zinc blende CdTe, P_Te-H_i complex, q = 0, C3v by PBEsol at r²SCAN's lattice (remark: the structure may be metastable in r2SCAN) → H-P bond distance at the defect in the 64-site cell with one k-point 1.446 Å